Calculated properties

As2 Ba2 Hg1 Ru2 (#38) by r²SCAN+rVV10 => total magnetic moment per atom 0.00 μ_B/atom
Sr(OH)Cl (P63mc) by r2SCAN meta-GGA => total magnetic moment per atom 0.00 μ_B/atom